Simulation summary

When Al_Sc at the Al3Sc(111)//Ru(0001) CSL interface (one antisite defect in every 0.87 nm², 3:13 surface cells coincident, 16.1° twist, Ru lattice strained by 2.7% and 2.7%) is calculated with DFT-r2SCAN (remark: not checked against measurements; an idealized interface, with no sites tried inside the Ru; the conductor would break within itself first), the surface segregation energy of an antisite defect in bulk Al3Sc to the Al3Sc fracture surface, negative if bound is -0.89 eV.
We ran DFT-r2SCAN on Sc on the Al site at the coincidence interface between Al3Sc(111) and Ta-terminated TaN(0001) in the WC structure (one antisite in an interface area of 0.87 nm², surface-cell ratio 1:4, relative rotation 0°, mismatch accommodated in TaN (-1.6%, -1.6%)) (remark: not checked against measurements; an idealized interface, with no sites tried inside the TaN; the host has moments that may be an artifact; the conductor would break within itself first) and found that its surface segregation energy of an antisite defect in bulk Al3Sc to the Al3Sc fracture surface, negative if bound is -0.68 eV.